| Formula | Symmetry | Case | Functional | Remark | Seebeck coefficient at 600 K (doping 1e+18 per cm³) [μV/K] | Seebeck coefficient at 600 K (doping 1e+19 per cm³) [μV/K] | Seebeck coefficient at 600 K (doping 1e+20 per cm³) [μV/K] | Seebeck coefficient at 600 K (doping 1e+21 per cm³) [μV/K] |
|---|---|---|---|---|---|---|---|---|
| CaC6 | R-3m | holes | HSE06 with spin–orbit coupling | - | -3 | -3 | -3 | -3 |
| Bi2O2S | I4/mmm | holes | r2SCAN with spin–orbit coupling | The undoped crystal's own electrons and holes change the coefficient by 10 μV/K or more up to 10¹⁹ per cm³ at 900 K, and the second set's often at heavier doping and lower temperature too. Those values hang on the gap, and on giving electrons and holes the same relaxation time. r2SCAN usually makes a gap too narrow. HSE06 gives these bands a gap of 1.27 eV | 839 | 642 | 444 | 242 |
| ZrSe2 | P63mc, #186 | hole-type charge carriers | r2SCAN with spin–orbit coupling | The undoped crystal's own electrons and holes change the coefficient by 10 μV/K or more up to 10¹⁸ per cm³ at 600 K and up to 10¹⁹ at 900 K, and the second set's often at heavier doping and lower temperature too. Those values hang on the gap, and on giving electrons and holes the same relaxation time. r2SCAN usually makes a gap too narrow. HSE06 gives these bands a gap of 0.92 eV | 404 | 383 | 202 | 60 |
| CrSr3N3 | P63/m, #176 | hole-type charge carriers | r2SCAN with spin–orbit coupling | The undoped crystal's own electrons and holes change the coefficient by 10 μV/K or more up to 10²⁰ per cm³ at 300 K, up to 10²¹ at 600 K and up to 10²¹ at 900 K, and the second set's often at heavier doping and lower temperature too. Those values, of which some even have their sign reversed, hang on the overlap, and on giving electrons and holes the same relaxation time. r2SCAN can close a real gap. HSE06 gives these bands no gap | -7 | -7 | -7 | -9 |